When RbGaHf₂O₆ [P4/mmm, No. 123] (pressurized to 7.5 GPa) is calculated with PET-MAD-S 1.6 (machine-learned potential), the cell volume per atom is 13.9 Å³ per atom.
When NbAu₂ [P6/mmm, No. 191] (+3% biaxial strain parallel to (0001), zero out-of-plane strain) is calculated with rMS-RPBEl, the density of states N(E) averaged over approximately EF ± 0.2 eV is 0.325 states/eV per atom, the strain energy is 41.49 meV atom⁻¹ and the average in-plane stress (tensile positive) is 12.26 GPa.
We ran rev-vdW-DF2 on TiNb3SSe7 [P3m1] (remark: doubtful: it includes the strain energy of another functional's geometry) and found that its E_f is -0.94 eV/atom.
When MnAuPd [I4mm, No. 107] is calculated with DFT-LDA (remark: not the ground state), the density of states N(E) averaged over approximately EF ± 0.2 eV is 0.534 states/eV per atom, the average vF is 4.742 10⁵ m/s, the spin polarization near the Fermi level is -36.93 % and the largest local magnetic moment (spin contribution) is 3.507 μB.